DFT results

When TiC on nitride planes Al·Al·Al·Al·Al·Al·Al·Al·Al·Al·Al·Ga·Ga on GaN at −1% strain, In in channel plane 3 is calculated with LDA (remark: planes in order from the GaN), the areal carrier density is 16.5 10¹²/cm², the φ_b,mean is 2.39 eV, the smallest buckling of any nitride plane is 0.56 angstrom, the depth of the two-dimensional electron system (2DES) is 5.55 angstrom and the intersubband energy separation ΔE is 1.06 eV.

When +0%-strained GaN heterostructure with four AlN and then three GaN monolayers, a top layer of NbN and indium in plane 2 of the channel is calculated with DFT (PBEsol) (remark: planes in order from the GaN), the areal carrier density is 7.56 10¹²/cm², the φ_b,mean is 1.30 eV, the smallest buckling of any nitride plane is 0.57 angstrom, the depth of the two-dimensional electron system (2DES) is 3.72 angstrom and the intersubband energy separation ΔE is 0.796 eV.

When Sc on nitride planes Al·Al·Al·Al·Al·Al·Al·Al·Al·Al·Al·Al on GaN at −1% strain, In in channel plane 4 is calculated with LDA (remark: planes in order from the GaN), the areal carrier density is 44.7 10¹²/cm², the φ_b,mean is 1.34 eV, the smallest buckling of any nitride plane is 0.55 angstrom, the depth of the two-dimensional electron system (2DES) is 7.35 angstrom and the intersubband energy separation ΔE is 1.03 eV.

When the NbC/AlN/GaN structure under −2% strain with a 13-monolayer AlN barrier and In in channel plane 4 is calculated with LDA (remark: planes in order from the GaN), the areal carrier density is 23.1 10¹²/cm², the φ_b,mean is 2.24 eV, the smallest buckling of any nitride plane is 0.58 angstrom, the depth of the two-dimensional electron system (2DES) is 7.71 angstrom and the intersubband energy separation ΔE is 1.15 eV.

When Ti on nitride planes Al·Al·Al·Al·Al·Al·Al·Al on GaN at −2.4% strain, In in channel plane 3 is calculated with PBE (remark: planes in order from the GaN), the areal carrier density is 25.4 10¹²/cm², the φ_b,mean is 1.74 eV, the smallest buckling of any nitride plane is 0.61 angstrom, the depth of the two-dimensional electron system (2DES) is 5.92 angstrom and the intersubband energy separation ΔE is 1.18 eV.

When TiN on nitride planes Al·Al·Al·Al·Al·Al·Al·Al·Al·Al on GaN at −1.5% strain, In in channel plane 2 is calculated with PBE (remark: planes in order from the GaN), the areal carrier density is 23.2 10¹²/cm², the φ_b,mean is 1.87 eV, the smallest buckling of any nitride plane is 0.60 angstrom, the depth of the two-dimensional electron system (2DES) is 3.78 angstrom and the intersubband energy separation ΔE is 0.971 eV.

We ran LDA on Hf on nitride planes Al·Al·Al·Al·Al·Al·Al·Al·Al·Al on GaN at −1% strain, In in channel plane 2 (remark: planes in order from the GaN) and found that its areal carrier density is 42.5 10¹²/cm², its φ_b,mean is 1.47 eV, its smallest buckling of any nitride plane is 0.55 angstrom, its depth of the two-dimensional electron system (2DES) is 3.36 angstrom and its intersubband energy separation ΔE is 1.00 eV.

When −1.2%-strained GaN heterostructure with five AlN and then three GaN monolayers, a top layer of MoN and indium in plane 2 of the channel is calculated with PBE (remark: planes in order from the GaN), the areal carrier density is 16.5 10¹²/cm², the φ_b,mean is 1.37 eV, the smallest buckling of any nitride plane is 0.59 angstrom, the depth of the two-dimensional electron system (2DES) is 3.82 angstrom and the intersubband energy separation ΔE is 0.921 eV.

We ran LDA on HfN on nitride planes Al·Ga·Al·Ga·Al·Ga·Al·Ga·Al·Ga·Al on GaN at +0% strain, In in channel plane 2 (remark: planes in order from the GaN) and found that its areal carrier density is 18.2 10¹²/cm², its φ_b,mean is 0.739 eV, its smallest buckling of any nitride plane is 0.55 angstrom, its depth of the two-dimensional electron system (2DES) is 3.09 angstrom and its intersubband energy separation ΔE is 0.851 eV.

We ran LDA on Zr on nitride planes Al·Al·Al·Al·Al·Ga·Ga·Ga·Ga·Ga on GaN at +0.5% strain, In in channel plane 4 (remark: planes in order from the GaN) and found that its areal carrier density is 16.6 10¹²/cm², its φ_b,mean is 1.28 eV, its smallest buckling of any nitride plane is 0.54 angstrom, its depth of the two-dimensional electron system (2DES) is 7.47 angstrom and its intersubband energy separation ΔE is 0.963 eV.

We ran DFT (PBEsol) on TaC on nitride planes Al·Al·Al·Al·Al·Al·Al·Al·Al·Al·Al·Al on GaN at +0% strain, In in channel plane 2 (remark: planes in order from the GaN) and found that its areal carrier density is 21.7 10¹²/cm², its φ_b,mean is 1.99 eV, its smallest buckling of any nitride plane is 0.56 angstrom, its depth of the two-dimensional electron system (2DES) is 3.62 angstrom and its intersubband energy separation ΔE is 0.836 eV.